Formula, Space group, Method, Remark, Alloy formation enthalpy from the P-62m parent compounds ReCoSi and CuCoSi [meV atom⁻¹]
Cu2ReCo3Si3, Amm2, r2SCAN, doubtful: the cell and its end members may not have kept one structure, 29.23
CuRe2Co3Si3, Amm2, SCAN+rVV10, doubtful: it includes the strain energy of another functional's geometry, 93.85